Crystal & Symmetry & System & Functional & Remark & Surface energy per unit area [J/m^2] \\
\hline
Sn2HgBi2 & P-1 & (001) surface, 17.2 Å film & OFR2 & doubtful: it includes the strain energy of another functional's geometry & 0.52 \\
Ag1 Cu3 Ni2 Sn2 & R$\bar{3}$m & (11$\bar{2}$0) facet, 10.7 Å thick layer & MACE-MPA-0 (machine-learned potential) & - & 0.87 \\
Zr2AuAg & P4mm & (110) surface, 4.9 Å film & PET-OMAD-S (machine-learned potential) & - & 1.48 \\
NiCu4 & I4/mmm & (101) surface, 7.4 Å film & HSE06 & doubtful: it includes the strain energy of another functional's geometry & 1.71 \\
PdPS & P213 & (001) surface, 5.8 Å film & HSE06 & doubtful: it includes the strain energy of another functional's geometry & 0.33 \\
Au1 Ba1 Pd2 & R$\bar{3}$m & (11$\bar{2}$0) facet, 11.6 Å thick layer & LDA & - & 1.25 \\
Ge1 In2 N4 Zn1 & I$\bar{4}$2m & (100) facet, 4.8 Å thick layer & r2SCAN+D3(BJ)-ATM & doubtful: it includes the strain energy of another functional's geometry & 2.70 \\
Cd1 Hg1 Te5 Zn3 & Cm & (010) facet, 6.6 Å thick layer & HSE06 & - & 0.25 \\
Al2 Cu1 Pd6 & Fmmm & (100) facet, 8.0 Å thick layer & PET-OMAD-S (machine-learned potential) & - & 1.70 \\
As2 Cu1 Mn2 O8 & P$\bar{1}$ & (001) facet, 18.5 Å thick layer & r2SCAN+rVV10 & doubtful: it includes the strain energy of another functional's geometry & 0.57 \\
Co1 Ir3 & R$\bar{3}$m & (11$\bar{2}$0) facet, 5.4 Å thick layer & HSE06 & doubtful: it includes the strain energy of another functional's geometry & 3.05 \\
In2PAs & Pca21 & (100) surface, 10.9 Å film & r2SCAN & - & 0.53 \\
Ba5 Mg1 Sr4 & P4/mmm & (101) facet, 12.9 Å thick layer & HSE06 & doubtful: it includes the strain energy of another functional's geometry & 0.40 \\
As2 Cu2 Y1 & P$\bar{3}$m1 & (11$\bar{2}$0) facet, 4.0 Å thick layer & PBEsol & - & 0.93 \\
Au1 Nb8 & I4/mmm & (101) facet, 6.4 Å thick layer & PET-MAD-S 1.6 (machine-learned potential) & - & 2.41 \\
Al1 Ir1 Li1 Nb1 & F$\bar{4}$3m & (110) facet, 10.8 Å thick layer & r2SCAN & - & 2.34 \\